Computed values

scalar-relativistic Hartree-Fock run on isolated system of one neutral silicon atom and one neutral calcium atom, lowest electronic state found, relative to the separated-atom limit (remark: not checked against measurements) finished: interaction energy (0.45 Å apart) = 903.2 eV, interaction energy (0.5 Å apart) = 673.1 eV, interaction energy (0.6 Å apart) = 404.7 eV, interaction energy (0.7 Å apart) = 265.8 eV, interaction energy (0.8 Å apart) = 183.8 eV, interaction energy (0.9 Å apart) = 126.8 eV
scalar-relativistic MP2 run on an isolated pair of neutral H and Lu atoms, lowest electronic state found, relative to the separate atoms (remark: not checked against measurements) finished: interaction energy (0.07 Å apart) = 7825.5 eV, interaction energy (0.1 Å apart) = 4467.0 eV, interaction energy (0.125 Å apart) = 3068.9 eV, interaction energy (0.15 Å apart) = 2211.2 eV, interaction energy (0.2 Å apart) = 1240.1 eV, interaction energy (0.25 Å apart) = 749.4 eV
scalar-relativistic ωB97M-V run on an isolated pair of neutral Cd and Te atoms, lowest electronic state found, relative to the separate atoms (remark: not checked against measurements) finished: interaction energy (0.35 Å apart) = 9256.9 eV, interaction energy (0.4 Å apart) = 6438.6 eV, interaction energy (0.45 Å apart) = 4678.7 eV, interaction energy (0.5 Å apart) = 3481.3 eV, interaction energy (0.6 Å apart) = 1978.9 eV, interaction energy (0.7 Å apart) = 1150.4 eV
scalar-relativistic PBE0 run on isolated system of one neutral manganese atom and one neutral rubidium atom, lowest electronic state found, relative to the separated-atom limit (remark: not checked against measurements) finished: interaction energy (0.6 Å apart) = 867.2 eV, interaction energy (0.7 Å apart) = 514.1 eV, interaction energy (0.8 Å apart) = 307.6 eV, interaction energy (0.9 Å apart) = 186.4 eV, interaction energy (1 Å apart) = 118.6 eV, interaction energy (1.1 Å apart) = 76.37 eV
scalar-relativistic Hartree-Fock run on an isolated pair of neutral Cs and Pt atoms, lowest electronic state found, relative to the separate atoms (remark: not checked against measurements; lacks spin-orbit coupling, which matters here) finished: interaction energy (1.2 Å apart) = 143.1 eV, interaction energy (1.3 Å apart) = 91.71 eV, interaction energy (1.4 Å apart) = 59.00 eV, interaction energy (1.5 Å apart) = 37.90 eV, interaction energy (1.6 Å apart) = 24.16 eV, interaction energy (1.8 Å apart) = 9.401 eV
scalar-relativistic MP2 run on isolated system of one neutral yttrium atom and one neutral rhenium atom, lowest electronic state found, relative to the separated-atom limit (remark: not checked against measurements; lacks spin-orbit coupling, which matters here; far from CCSD(T), as second order isn't enough) finished: interaction energy (1.5 Å apart) = 15.97 eV, interaction energy (1.6 Å apart) = 7.838 eV, interaction energy (1.8 Å apart) = 0.417 eV
scalar-relativistic Hartree-Fock run on isolated system of one neutral germanium atom and one neutral gold atom, lowest electronic state found, relative to the separated-atom limit (remark: not checked against measurements) finished: interaction energy (0.35 Å apart) = 8719.9 eV, interaction energy (0.4 Å apart) = 5980.1 eV, interaction energy (0.45 Å apart) = 4226.5 eV, interaction energy (0.5 Å apart) = 3028.1 eV, interaction energy (0.6 Å apart) = 1586.7 eV, interaction energy (0.7 Å apart) = 888.5 eV
scalar-relativistic Hartree-Fock run on isolated system of one neutral oxygen atom and one neutral arsenic atom, lowest electronic state found, relative to the separated-atom limit (remark: not checked against measurements) finished: interaction energy (0.15 Å apart) = 8900.6 eV, interaction energy (0.2 Å apart) = 5088.0 eV, interaction energy (0.25 Å apart) = 3243.0 eV, interaction energy (0.3 Å apart) = 2187.9 eV, interaction energy (0.35 Å apart) = 1483.0 eV, interaction energy (0.4 Å apart) = 1031.1 eV